DFT results

magnesium titanium cobalt carbide MgTiCo6C2 [P4/mmm], Ti_Mg⁰, 40-atom cell / DFT (PBEsol) / average displacement of first-nearest-neighbor atoms away from the defect site -0.098 Å / maximum host-atom displacement Δr_max 0.223 Å
1T-titanium diselenide, 2D form, 4 layers / PBE+D3(BJ) / work function Φ 5.4 eV
manganese vanadium carbide MnVC2 [P-6m2], (11-20) facet, 5.4 Å film / DFT (PBEsol) (remark: doubtful) / surface energy γ 3.4 J/m²
W2Mo3S3Se7 [Cm], 2D form, 2 layers / r2SCANh (remark: doubtful) / conduction band minimum below the vacuum level 4.0 eV
C40 niobium disilicide [P6422], (0001) facet, 8.8 Å film / DFT (LDA) / work function Φ 4.2 eV [lab value: NbSi2 (P6222): work function 4.18 eV (298 K)]
CsCl-type GdZn, (110) facet, 5.0 Å film / DFT (PBEsol) / magnetic moment per atom 3.8 Bohr magnetons per atom
α-HGaO2 [Pnma], (010) facet, 4.5 Å film / HSE06@PBE / calculated bandgap energy 4.6 eV [lab value: HGaO2 (α, orthorhombic, Pnma): optical gap 5.27 eV (direct allowed, sol-gel film on quartz annealed at 300 C, UV-VIS absorption)]
Ge5SiN8 [I-4], v_Ge⁰ (site 1 of 2), 28-atom cell, from the pure elements / SevenNet-0 (machine-learned potential) / E_f 8.3 eV
copper(II) oxide [P42/mmc], (101) facet, 7.6 Å film / vdW-DF-cx / electronic DOS in a window of about ±0.2 eV centered on the Fermi energy 0.696 states/eV per atom
A-type yttria [P-3m1] / revTPSS (remark: doubtful: it includes the strain energy of another functional's geometry) / ΔH_f -3.6 eV per atom [lab value: Y2O3 (Ia-3): formation enthalpy -1907 kJ/mol (298 K)]
HfWVIrO8 [Pmmm] / DFT (PBE) (remark: doubtful: it includes the strain energy of another functional's geometry) / ΔH_f -2.0 eV per atom
Cd4SeS2Te [Pm] / DFT (PBE) / density 5.084 g/cm³ / mean distance to the closest neighbouring atom 2.621 Å / a 7.548 Å / lattice constant b 4.364 Å / lattice parameter c 7.569 Å / conventional unit-cell parameter β 109.3 degrees
RuRhAl2 [P4/mmm], (110) surface, 10.5 Å film / DFT (PBEsol) (remark: doubtful) / electronic DOS in a window of about ±0.2 eV centered on the Fermi energy 0.601 states/eV per atom
PbSnSSe [Pmm2], v_S⁰, 32-atom cell, from the pure elements / DFT (PBE) / E_f 1.8 eV
Pt2S2SeTe [P3m1] / DFT (PBE) / electronic DOS in a window of about ±0.2 eV centered on the Fermi energy 0.246 states/eV per atom
ScBi2FeO6 [R3], neutral O interstitial, 30-atom cell / r2SCAN+rVV10 (remark: not the ground state) / total magnetization of the cell 15 μ_B / maximum site-projected spin moment 3.864 μ_B
cubic trivanadium silicide / DFT (r2SCAN) (remark: doubtful: the average over energy may be far from the value at the Fermi level itself, and can even change the other way) / electronic DOS in a window of about ±0.4 eV centered on the Fermi energy 1.101 states/eV per atom
potassium mercury arsenide KHgAs [P63/mmc], Sn_As, 12.5% Sn / DFT (PBEsol) (remark: doubtful: the moment doesn't fit the electron count, so bands are partly filled on this k-mesh) / total magnetization of the cell 0.759 μ_B / maximum site-projected spin moment 0.079 μ_B
CoMgCr4O8 [F-43m] / WC (remark: not the ground state) / maximum site-projected spin moment 2.729 μ_B
magnesium metasilicate [C2/m] / revPBE / calculated largest energy gap near the Fermi level 4.787 eV / calculated ε(lowest unoccupied) − ε(highest occupied) 4.787 eV [lab value: MgSiO3 (enstatite, Pbca): band gap 8.8 eV (300 K, normal-incidence specular reflectance)]
aluminum nitride, film, in (001) orientation,, about 8 Å thick, with Sc for the outermost Al / DFT (r2SCAN) / mean distance to the closest neighbouring atom 2.017 Å / thickness excluding van der Waals radii 6.438 Å / distance from a substituent to the closest unsubstituted atom of the slab 2.018 Å
indium aluminum phosphide InAlP2 [P3m1], (11-20) facet, 6.0 Å film / hybrid DFT (HSE06) / valence band maximum below the vacuum level 6.0 eV
zinc-blende BeSe [F-43m], neutral H interstitial, 54-atom cell / mBJ (remark: doubtful) / total magnetization of the cell 1 μ_B
sodium lutetium oxide NaLuO2 [I41/amd] / RPBE / calculated largest energy gap near the Fermi level 4.489 eV / calculated ε(lowest unoccupied) − ε(highest occupied) 4.489 eV
Ga3PAs2 [Imm2] / DFT (r2SCAN) / volume per atom 22 Å3/atom
Na2Mg2SbP [Cm] / DFT (PBEsol) / average electron effective mass 0.10 m_0
magnesium zinc oxide MgZnO2 [Pmm2], Bi_Zn (site 1 of 3), 16.7% Bi / DFT (PBEsol) / a 3.076 Å / lattice constant b 4.319 Å / lattice parameter c 9.411 Å / ⟨d⟩ from the doped site to its 6 NNs 2.370 Å / per-atom volume change ΔV/V_0 9.086 %
SnSiGe2 [Pm], Li_i⁰, 24-atom cell, from the pure elements / WC (remark: doubtful: it includes the strain energy of another functional's geometry) / E_f -0.1 eV
Mo2CoNi intermetallic [Pmmm], (110) facet, 4.3 Å film / DFT (PBEsol) / work function Φ 4.9 eV
TaNb2C3 [R32] / DFT (PBE) (remark: doubtful: it includes the strain energy of another functional's geometry) / enthalpy of mixing ΔH_mix from the P-6m2 end members NbC and TaC -0.811 meV/atom
Li4H3ZnN3 [Imm2] / DFT (PBE) / ΔH_f -0.4 eV per atom
AlF3 [Pm-3m], neutral F interstitial, 32-atom cell / DFT (PBEsol) (remark: doubtful) / total magnetization of the cell 1 μ_B